Calculated properties

| Compound | System | Theory | Remark | O K-edge XANES peak height (absolute cross section, peak 1 of 3) [Mb] | σ_peak (O K-edge, 2nd of 3 peaks) [Mb] | O K-edge absorption cross section at the 3rd of 3 peaks [Mb] |
|---|---|---|---|---|---|---|
| melt-quenched amorphous InGaZnO4 (quench rate 3 K/ps) | O atom (neighbours Ga at 1.81 Å (which has 4 O), Zn at 2.01 Å (4 O), In at 2.13 Å (5 O); 2.88 Å from the defect) at an O vacancy (charge 0; the missing O was bonded to 1 In and 2 Ga; nearest metals Ga at 1.5 Å, Ga at 1.7 Å, In at 2.4 Å, In at 3.2 Å and Ga at 3.6 Å), convolved with a 1 eV broadening function, energies calibrated on the observed peak of ZnO | r²SCAN with a full core hole | not checked against measurements; a learned potential made the glass | 1.14 | 0.71 | 0.40 |